Formula & Space group & Case & Functional & Charge-state -3 formation energy (E_F at the VB maximum) [eV] & Charge-state -4 formation energy (E_F at the VB maximum) [eV] \\
\hline
polar orthorhombic hafnium oxide & Pca21, #29 & Fe dopant on a Hf site, growth conditions giving the lowest defect formation energy & r2SCAN with HSE06 band edges & 12.49 & 18.07 \\